Simulation summary

Compound  Space group  Case  Functional  Result
HoBi2O4I  P4/mmm  at 600 K  r2SCAN  median vg of heat-carrying phonons along the κ_max direction 1.7 km s⁻¹; median lifetime of heat-carrying phonons along the direction of highest thermal conductivity 3.7 ps
Pr2SnS5  Pbam  at 300 K  r2SCAN  median heat-carrier speed in the least thermally conductive direction 1.7 km s⁻¹; τ_median of heat carriers along the axis of smallest κ 5.2 ps